Calculated properties

r2SCAN+rVV10 gives C6H16Cu2N2O12 (P-1) an average Bader volume of N of 12.0 Å3, an average Bader volume of H of 2.9 Å3, an average Bader volume of Cu of 10.4 Å3, an average Bader volume of C of 5.9 Å3 and an average Bader volume of O of 16.8 Å3.